HfO2(001) (monoclinic, hydroxylated, bridging OH at 7.6 nm⁻²), surface Hf atom (bonded to 6 O, and to Cl of the adsorbate; 1.1 Å below the adsorbate-free surface's top heavy atom; one of 2 alike) beside reacted AlCl3 (split into AlCl2 (on Hf and O) and Cl (on Hf)), 0.95 nm⁻² coverage
functional: r2SCAN ΔSCF on r2SCAN+rVV10 geometries
remark: its lab check passed, but had no case like this; its calibration, in a metal, may not carry over; other products may be lower; less sure for a transition metal in a compound
core-level Hf 4f7/2 binding energy (from the vacuum level of the adsorbate-free surface, calibrated to one measured line): 21.35 eV